{"compound": "VScGe", "space_group": "I4/mmm", "method": "PBEsol", "average energy of a set of vacancies [eV]": 2.31}
{"compound": "ZrRu4Ga3", "space_group": "R-3m", "method": "r2SCAN", "average energy of a set of vacancies [eV]": 0.96}
{"compound": "SnIrTh", "space_group": "P-62m", "method": "r2SCAN", "average energy of a set of vacancies [eV]": 1.60}
{"compound": "FeGaSn", "space_group": "I4mm", "method": "r2SCAN", "average energy of a set of vacancies [eV]": 0.11}
{"compound": "CuTi5Sb3", "space_group": "P63/mcm", "method": "r2SCAN+rVV10", "average energy of a set of vacancies [eV]": 1.46}
{"compound": "hexagonal Ti5Si3", "method": "PBEsol", "average energy of a set of vacancies [eV]": 2.62}
{"compound": "TlNi6Y12", "space_group": "Im-3", "method": "r2SCAN", "average energy of a set of vacancies [eV]": 1.66}
{"compound": "CuZr2Si2", "space_group": "C2/m", "method": "r2SCAN", "average energy of a set of vacancies [eV]": 2.05}
{"compound": "Mn4Co3", "space_group": "R-3", "method": "r2SCAN", "average energy of a set of vacancies [eV]": 2.49}
{"compound": "Au3Sr2Si", "space_group": "Pmm2", "method": "r2SCAN", "average energy of a set of vacancies [eV]": 0.86}
{"compound": "Zn3Dy5", "space_group": "I4/mcm", "method": "r2SCAN", "average energy of a set of vacancies [eV]": 1.12}
{"compound": "NiSc2Si3", "space_group": "Fmmm", "method": "r2SCAN", "average energy of a set of vacancies [eV]": 1.90}
{"compound": "DyGa3", "space_group": "R-3m", "method": "r2SCAN", "average energy of a set of vacancies [eV]": 0.94}
{"compound": "AlFeSi", "space_group": "I4mm", "method": "r2SCAN", "average energy of a set of vacancies [eV]": 0.61}
{"compound": "Li4Ba3Bi4", "space_group": "Immm", "method": "r2SCAN+rVV10", "average energy of a set of vacancies [eV]": 1.18}
{"compound": "LaMg11Ni", "space_group": "C2/m", "method": "r2SCAN", "average energy of a set of vacancies [eV]": 1.00}
{"compound": "Ti6Rh7Ga16", "space_group": "Fm-3m", "method": "r2SCAN", "average energy of a set of vacancies [eV]": 0.54}
{"compound": "Tl5Ho3", "space_group": "Cmcm", "method": "r2SCAN", "average energy of a set of vacancies [eV]": 0.57}
{"compound": "Hf3Nb2Ga3", "space_group": "P63/mcm", "method": "r2SCAN", "average energy of a set of vacancies [eV]": 3.28}
{"compound": "FeCoGe4", "space_group": "I422", "method": "r2SCAN", "average energy of a set of vacancies [eV]": 0.60}
{"compound": "NiMn2", "space_group": "I4/mmm", "method": "r2SCAN", "average energy of a set of vacancies [eV]": 1.29}
{"compound": "Rh5Cr", "space_group": "Cmmm", "method": "r2SCAN", "average energy of a set of vacancies [eV]": 2.04}
{"compound": "Pr2HgSi2", "space_group": "P4/mbm", "method": "r2SCAN", "average energy of a set of vacancies [eV]": 1.60}
{"compound": "Al5Pt", "space_group": "I4/mcm", "method": "r2SCAN", "average energy of a set of vacancies [eV]": 0.77}